DFT results

pristine β-Si$_3$N$_4$(0001), band of the antisymmetric Si-N stretch of N bonded to Hf and two Si (3 modes per cell) at the reacting site after the step HfCl4 → HfCl3* + Cl*, simulation cell of 1.5 nm²; PBEsol (remark: the product may have lower forms); mean length of the bonds involved in the stretch: 1.730 Å
the gas-phase dissociation AuMe(PH3)⁺ → AuMe⁺ + PH3; ωB97M-V//ωB97X-D3(BJ) (remark: not checked against measurements); ΔE of dissociation at 0 K: 2.31 eV
AlClF2 adsorbed on Al-terminated Al3Ti(110); optB88-vdW//rev-vdW-DF2 (remark: the same calculation in rev-vdW-DF2 missed its lab check on binding energies); free energy of adsorption with harmonic vibrational contributions at 200 °C and 10 Pa: -0.90 eV; free energy of adsorption with harmonic vibrational contributions at 300 °C and 10 Pa: -0.64 eV; free energy of adsorption with harmonic vibrational contributions at 400 °C and 10 Pa: -0.38 eV
Mo (space group Im-3m, No. 229), S$_{\mathrm{i}}$ migration, p(S$_2$) = 1 bar, dilute-solution approximation, compound formation neglected; RPBE + harmonic transition-state theory on rescaled r2SCAN geometries and vibrations (remark: not checked against measurements; the barrier differs much at the rougher settings that chose the path); log₁₀ of the permeability Φ (atoms m⁻¹ s⁻¹) at 100 °C: -33.0; log₁₀ of the permeability Φ (atoms m⁻¹ s⁻¹) at 400 °C: -10.9; log₁₀ of the permeability Φ (atoms m⁻¹ s⁻¹) at 800 °C: -0.6
tetragonal rutile SnO$_2$, Fe in an interstitial position, defect density 1e20 cm-3, +3 charge state, 5 unpaired spins, electron-phonon scattering not included; PBEsol (partly with r2SCAN force constants) + T-matrix and Boltzmann transport (remark: the same calculation in r2SCAN missed its lab check on dopants that give free carriers; the defect's scattering is probably a little low; leaves out scattering by the defect's spin or reorientation; rough, as an atom is too loosely held to be harmonic); κ$_L$ (⊥ c, 300 K): 18.7 W/m·K; lattice contribution to the thermal conductivity in the c direction at 300 K: 29.1 W/m·K
glassy In$_2$O$_3$, O atom (neighbours In at 2.10 Å (which has 5 O), In at 2.21 Å (6 O), In at 2.21 Å (6 O); 2.48 Å from the defect) at an O vacancy (charge +2; the missing O was bonded to 3 In; nearest metals In at 2.5 Å, In at 2.7 Å, In at 2.8 Å, In at 2.9 Å and In at 3.6 Å); HSE06 on r2SCAN geometries (remark: such values missed their lab check; a learned potential made the glass); nuclear quadrupole coupling constant C_Q of ¹⁷O: 3.62 MHz; η (EFG): 0.32
InGaZnO$_4$ (amorphous, low density, 5.53 g/cm³), O atom (bonded to 1 In, 1 Ga and 1 Zn; 2.77 Å from the defect) at interstitial H (charge -1; as a hydroxyl; nearest metals Ga at 2.4 Å, In at 2.6 Å, In at 2.7 Å, Ga at 2.7 Å and Ga at 2.9 Å); r2SCAN (remark: such values missed their lab check; a learned potential made the glass; metals trap two of the electrons, and in HSE06 such forms are almost never as stable as charge +1); nuclear quadrupole coupling constant C_Q of ¹⁷O: 3.63 MHz; η (EFG): 0.63
oxygen vacancy with incorporated chlorine near the interface between amorphous HfO$_2$ and the amorphous In$_2$O$_3$ beneath it, distance from interface 1 into the amorphous In$_2$O$_3$: 6.5 Å; r2SCAN (remark: one site in one model; a lower structure may be missing; not checked against measurements); ΔE of the passivation reaction with Cl$_2$ molecules as reference, E$_F$ = midgap of a-In$_2$O$_3$ (ΔE < 0 exothermic): -1.69 eV; E$_{reaction}$ (passivation by HCl, −1/2 H$_2$) at E$_F$ = E$_{midgap}$ of a-In$_2$O$_3$, negative for exothermic: -0.72 eV
reaction Hf(N(CH3)2)N* + H* → HfN* + HN(CH3)2* on Hf/N-terminated HfN(100); RPBE//rev-vdW-DF2 (remark: this method puts whole depositions too far uphill; the program warned about an electronic state); reaction energy at infinite separation of the adsorbed species: 0.99 eV
clean W(110), reaction [C4H7O]* + Mo(PhEt)2 → [C4H7O]Mo(PhEt)* + PhEt (Mo(PhEt)2 = bis(ethylbenzene)molybdenum) at a full inhibitor layer of butanal (bound by butanal → C4H7O* + ½ H2; 4.0 per nm²), less one molecule per cell,, supercell area of 1.48 nm²; r2SCAN+rVV10 (remark: not checked against measurements); energy of the separated products relative to the separated reactants: -1.02 eV
Ir (space group Fm-3m, No. 225), substitutional Co (Ir site) at the 1/2⟨110⟩ dislocation of edge character, b = 1/2⟨110⟩, line direction ⟨112⟩, slip plane (111), defect spacing of 9.4 Å along the line; PBEsol; nearest-neighbor distance of Co in the bulk: 2.68 Å; Löwdin atomic charge on Co (bulk): 0.37 e; local magnetic moment of Co in the bulk host (Hirshfeld partitioning): 1.06 Bohr magnetons
gas-phase reaction Se(NHMe)2 → SeH(NHMe) + HN=CH2; transition-state theory on ωB97M-V//PBE0-D3(BJ) (remark: not checked against measurements); decadic logarithm of k∞ in s⁻¹ at a temperature of 200 °C: -11.2; decadic logarithm of k∞ in s⁻¹ at a temperature of 300 °C: -6.8; decadic logarithm of k∞ in s⁻¹ at a temperature of 400 °C: -3.8
gas-phase reaction ZnMe(vinyl) → ZnMe + vinyl; a collision-limit estimate on ωB97M(2)//PBE0-D3(BJ) (remark: not checked against measurements); log10 of an upper bound on the high-pressure rate constant in s⁻¹ at 200 °C: -20.2; log10 of an upper bound on the high-pressure rate constant in s⁻¹ at 300 °C: -13.5; log10 of an upper bound on the high-pressure rate constant in s⁻¹ at 400 °C: -8.8
HfO$_2$ (polar orthorhombic Pca2₁) doped with Al on 6.25% of the cation sublattice and charge-balanced by vacancies on 1.56% of O sites, (001) film, -3% biaxial strain, Hf$_{30}$Al$_2$O$_{63}$ SQS cell, homogeneous polarization switching with polar and spacer layers interchanged; LDA (remark: not checked against measurements); transition-state energy for polarization switching, relative to the initial polar state: 68.4 meV per formula unit; energy of the polarization-reversed state with respect to the starting state, for a fixed dopant arrangement: 38.1 meV per formula unit; c-axis spontaneous polarization, half the polarization change on switching: 55.8 μC/cm2
bare Cu(111), 1,2,4-triazole adsorbed, 0.88 nm² cell; transition-state theory on r2SCAN+rVV10; activation energy for molecular desorption from the Arrhenius equation at 250 °C: 0.85 eV; log10 A (s⁻¹), molecular desorption, 250 °C: 16.5; log10 of the molecular desorption rate constant in s⁻¹ at 150 °C: 6.3; log10 of the molecular desorption rate constant in s⁻¹ at 250 °C: 8.3; log10 of the molecular desorption rate constant in s⁻¹ at 350 °C: 9.6; log10 of the molecular desorption rate constant in s⁻¹ at 450 °C: 10.5
clean Ru(0001), reaction AlEt3 → AlEt2* + Et* (AlEt3 = triethylaluminium) at a full inhibitor layer of (dimethylamino)trimethylsilane (bound by SiMe3(NMe2) → SiC5H14N* + ½ H2; 1.9 per nm²), supercell area of 1.57 nm²; rev-vdW-DF2//r2SCAN+rVV10 (remark: not checked against measurements; the inhibitors move aside, over an unknown barrier); ΔE$_r$ for forming the adsorbed products from the non-interacting reactants: -1.06 eV